At the r2SCAN meta-GGA level, delafossite copper(I) aluminate (R-3m) (uniaxial strain ε = +1% along [1-100]) shows an energy relative to the unstrained cell of 0.805 meV/atom and a uniaxial stress, positive in tension of 2.882 GPa.
At the HSE06 hybrid DFT level, MnAgTl2Te4 (I-42m) shows a formation energy of -0.29 eV per atom.
At the MACE-MPA-0 (machine-learned potential) level, BaCuNiF₆ (C2) (remark: without LO-TO splitting) shows a highest zone-center phonon of 445 cm⁻¹.
According to r2SCAN meta-GGA, YSc₂SnC (P4/mmm) has a volume of 20.2 Å³ per atom.